r²SCAN+rVV10 run on α-cristobalite SiO₂(101) surface with 4.9 single silanols/nm², etch step (*O)2(*S)SiF + H2O(g) → (*O)2SiF(OH) + *SH (H2O breaking the Si-S back bond; S in place of one of the site's O neighbours), 1.63 nm² supercell finished: E_HOMO (slab, before reaction, vs. vacuum) = -7.26 eV, E_LUMO (slab, before reaction, vs. vacuum) = -1.59 eV, outward dipole moment of the cell at the TS relative to the unreacted surface = 0.04 e Å
r²SCAN+rVV10 run on F-terminated Si(100)-(2×1) (one F per dimer atom), etch step (*Si)2(*SiF)CF + HF(g) → (*Si)(*SiF)CHF + *SiF (HF breaking the C-Si back bond; C in place of the reacting Si atom), 1.18 nm² supercell (remark: its k-points omit Γ, so the gap may be too wide) finished: E_HOMO (slab, before reaction, vs. vacuum) = -6.78 eV, E_LUMO (slab, before reaction, vs. vacuum) = -5.40 eV